Computed values

PBE+D3(BJ) run on ordered Mg0.5Zn0.5O(11-20) in #156, 4.9 Å film finished: conduction band minimum below the vacuum level = 3.49 eV